Simulation summary

LaYAsSe (R3m)
functional: r2SCAN+rVV10
permittivity at 633 nm (ε1): 4.7
permittivity at 633 nm (ε2): 1.2

LaIrPN (P4/nmm)
functional: DFT-r2SCAN
permittivity at 633 nm (ε1): 9.8
permittivity at 633 nm (ε2): 12